First-principles data

GaMg2AgTe4 (#121)
functional: r²SCAN+rVV10
density ρ: 4.81 g cm⁻³
decomposition energy (negative if stable): 15 meV atom⁻¹
E_coh: 3.13 eV/atom

Ga2Ca3N4 (#15)
functional: DFT (r2SCAN)
density ρ: 4.27 g cm⁻³
decomposition energy (negative if stable): -36 meV atom⁻¹
E_coh: 4.39 eV/atom
experiment: density 4.211 g/cm³ (α, monoclinic, X-ray density)

GaCsP (#12)
functional: DFT (r2SCAN)
density ρ: 4.37 g cm⁻³
decomposition energy (negative if stable): 43 meV atom⁻¹
E_coh: 2.79 eV/atom

Ga3Pt2 (#164)
functional: DFT (r2SCAN)
density ρ: 12.17 g cm⁻³
decomposition energy (negative if stable): 20 meV atom⁻¹
E_coh: 4.62 eV/atom
density of states at the Fermi level: 0.25 per eV per atom

BeZn3S4 (#160)
functional: r²SCAN+rVV10
density ρ: 3.82 g cm⁻³
decomposition energy (negative if stable): 36 meV atom⁻¹
E_coh: 3.66 eV/atom

CoZr3P2 (#62)
functional: DFT (r2SCAN)
density ρ: 6.53 g cm⁻³
decomposition energy (negative if stable): 8 meV atom⁻¹
density of states at the Fermi level: 0.56 per eV per atom

Ba2CaB2O6 (#12)
functional: DFT (r2SCAN)
density ρ: 4.72 g cm⁻³
decomposition energy (negative if stable): -35 meV atom⁻¹
E_coh: 6.34 eV/atom

W31Ga (Fm-3m)
functional: DFT (r2SCAN)
density ρ: 18.88 g cm⁻³
decomposition energy (negative if stable): 24 meV atom⁻¹
E_coh: 7.79 eV/atom
density of states at the Fermi level: 0.39 per eV per atom

BeZn26O27 (#216)
functional: hybrid DFT (HSE06)
density ρ: 5.63 g cm⁻³
decomposition energy (negative if stable): 25 meV atom⁻¹

Bi8Zn3La4 (#121)
functional: r²SCAN+rVV10
density ρ: 9.15 g cm⁻³
decomposition energy (negative if stable): 22 meV atom⁻¹
E_coh: 3.51 eV/atom
density of states at the Fermi level: 0.27 per eV per atom

ordered FeGa0.25Al0.75 (#139)
functional: DFT (r2SCAN)
density ρ: 6.08 g cm⁻³
decomposition energy (negative if stable): 68 meV atom⁻¹
E_coh: 4.19 eV/atom
density of states at the Fermi level: 0.45 per eV per atom

ordered Hg0.5Cd0.5O (#12)
functional: DFT (r2SCAN)
density ρ: 8.89 g cm⁻³
decomposition energy (negative if stable): -17 meV atom⁻¹
E_coh: 2.66 eV/atom